DFT results

Within HSE06-D3(BJ) on r2SCAN+rVV10 geometries, one N atom on free-standing graphene with a six-atom hole (one ring) (where it lands) is found to have a largest opposing on-site moment, absolute value inside the PAW augmentation sphere of 0.58 Bohr magnetons and a maximum local moment magnitude, PAW-sphere integrated of 0.58 Bohr magnetons.